First-principles data

Cl diffusion along the coincidence-site-lattice interface between Cu(111) and Ru(0001), matched at 13:12 surface cells, rotated by 16.1°, Ru strained by -2.7% and -2.7% / RPBE (remark: the same calculation in r2SCAN missed its lab check; an idealized interface) / migration barrier of the Cl_Cu–V_Cu complex in the [-101] direction 1.35 eV / migration barrier of the Cl_Cu–V_Cu complex in the [1-21] direction 1.35 eV / migration energy of the Cl interstitial or interstitialcy along [-101] 0.88 eV / migration energy of the Cl interstitial or interstitialcy along [1-21] 0.88 eV